Sr-doped polar orthorhombic Hf$_{0.75}$Zr$_{0.25}$O$_{2}$ (Pca2₁) with Sr on 6.25% of cation sites and charge-compensating vacancies on 3.12% of O sites, σ = 0, one Hf$_{23}$Zr$_{7}$Sr$_{2}$O$_{62}$ SQS supercell, coherent polarization reversal with polar/spacer layer exchange by HSE06 on r²SCAN+rVV10 geometries (remark: not checked against measurements; the band's highest image may be no saddle) -> activation barrier for ferroelectric switching 57.9 meV per formula unit
intermediate of the gas-phase ligand exchange NiCp(NO) + AlCl3 → NiCl(NO) + AlCpCl2, singlet state, after bond formation but before bond cleavage by r²SCAN-D4//ωB97X-D3(BJ) (remark: not checked against measurements; spin-contaminated) -> H$_{rel}$ (298 K, separated reactants as zero) -18.8 kJ/mol
low-density amorphous SiO$_{2}$, reaction Si-O + HCl → Si-Cl + H-O of one molecule with one Si-O bond, transition structure for scission of a representative 1.62 Å bond in a 123° Si–O–Si bridge, target Si bound to 4 O, departing O to 2 Si by r²SCAN+rVV10 (remark: the glass is a bond-switching model) -> separation between the Si under attack and the departing O 2.05 Å, Si–Cl distance (attacked atom to the molecule's Cl) 2.15 Å, internuclear distance r from the transferred H to the Cl of the attacking molecule 2.33 Å, separation between the departing oxygen and the hydrogen being transferred 0.97 Å
freestanding (110)-oriented rutile TiO$_{2}$ (P42/mnm) film 6 cation layers thick, dopants in the second cation layer: 2 Lu for Ti and 1 O vacancy in a bare 2×1 cell of 38 Å² by LDA on r²SCAN+rVV10 geometries (remark: not checked against measurements) -> solution energy (taking up bixbyite Lu2O3 and giving off rutile TiO2) 0.762 eV per Lu, doping-induced shift of the dopant-side vacuum level relative to the far-side vacuum level 0.31 eV
near-interface N_O plus H in an a-SiO$_{2}$/a-InGaZnO$_{4}$ stack, z = 1.3 Å into amorphous InGaZnO$_{4}$, with z = 0 at interface 1 by r²SCAN (remark: one site in one model; the passivant doesn't stay bonded at the defect; this method missed its lab check) -> O–H interatomic distance, q = +6 0.986 Å, ν̃_harm(O-H), charge state +6 3340 cm^-1, anharmonic O–H stretch-mode frequency at charge state +6 3041 cm^-1, harmonic O–²H stretching frequency, charge state +6 2431 cm^-1, anharmonic O-D stretch wavenumber at charge state +6 2275 cm^-1
CH$_{3}$CHCHC* → CH$_{2}$CHCHC* + H* on the Ni/Si-terminated NiSi(010) surface (lattice parameters b < a < c) by r²SCAN+rVV10//rev-vdW-DF2 (remark: the same calculation in rev-vdW-DF2 missed its lab check) -> E$_{a}$ from the adsorbed reactant 1.14 eV
wurtzite aluminum nitride in P6$_{3}$mc, hexagonal, Ag$_{\mathrm{Al}}$ defect, M$_{tot}$ = 1 μ_B at q = -1, M$_{tot}$ = 0 μ_B at q = -2 by HSE06 + one-dimensional multiphonon theory (remark: the carrier changes its orbital on the way; from an extrapolated curve; other routes probably dominate; such values missed their lab check badly, and real capture can be far faster) -> direct nonradiative multiphonon hole capture cross section at T = 300 K, initial charge state -2 2.2e-20 cm², direct nonradiative multiphonon hole capture cross section at T = 150 K, initial charge state -2 6.2e-21 cm², direct nonradiative multiphonon hole capture cross section at T = 450 K, initial charge state -2 1.2e-19 cm², direct multiphonon hole capture coefficient at 300 K for the defect in charge state -2 2e-13 cm³/s, local Arrhenius activation energy of the cross-section for capturing a hole at charge -2, near 300 K 0.09 eV
F at the Σ11 (113)[1-10] symmetric tilt grain boundary in fcc Al, substituting for Al, 1.08 solute atoms per nm² by LAK + Landauer transport (remark: the same calculation in r2SCAN missed its lab check on pure metals' clean boundaries; may not be converged) -> Δγ$_{GB}$ (specific resistance change from the clean GB) 0.055 fΩ m², Sharvin-corrected specific resistance 0.415 fΩ m², electron reflection coefficient R (mean) 36.9 %, conductance per area from the Landauer formula 0.8887 ×10¹⁵ S/m²
amorphous gallium-zinc oxide (1:5 Ga:Zn), Zn atom (bonded to 4 O; 3.25 Å from the defect) at an O vacancy holding one H (charge +1; as H on metal; the missing O was bonded to 1 Ga and 2 Zn; nearest metals Ga at 1.7 Å, Zn at 1.9 Å, Zn at 2.1 Å, Ga at 3.2 Å and Zn at 3.2 Å) by r²SCAN (remark: not checked against measurements; a learned potential made the glass; without the cell's charged background, about 0.2 eV higher per unit of positive charge; with the core hole its sign may differ) -> initial-state ΔBE(Zn 1s) vs. the Zn mean in the defect-free film 0.42 eV, defect-induced initial-state shift in the Zn 1s binding energy of the same atom 0.13 eV
the reaction CH3OH* → CH3O* + H* on Rh(211) precovered with 1.7 hfac per nm², 1.78 nm² cell, hfac: hexafluoroacetylacetonate by r²SCAN+rVV10//rev-vdW-DF2 (remark: the same calculation in rev-vdW-DF2 missed its lab check on clean surfaces' barriers; the layer has a lower arrangement that the search missed; the search may have missed a lower arrangement of the layer; the slab's lower magnetic state isn't used) -> E$_{a}$ from the adsorbed reactant 1.11 eV, reverse barrier height, E$_{b}$,rev, from products at infinite separation on the surface 1.26 eV
clean Si(111)-(2×2) adatom–rest-atom surface, C atom (bonded to H and 2 C; C-C 1.36 to 1.49 Å) of intact adsorbed aniline, surface coverage 0.65 nm⁻² by HSE06 ΔSCF on r²SCAN+rVV10 geometries (remark: the real surface's full reconstruction is left out) -> C 1s BE (vs. E$_{vac}$ of the adsorbate-free surface, one-point calibration to experiment) 288.33 eV
AlFI2 adsorbed on Al-terminated D023-ZrAl3(110) by rev-vdW-DF2 -> adsorption zero-point energy difference, adsorbed minus free state 0.01 eV, Bader charge on the adsorbate (net) -1.23 e, ΔΦ$_{ads}$ at an area of 1.47 nm² per adsorbate 0.28 eV, highest harmonic wavenumber of the adsorbate 455 cm^-1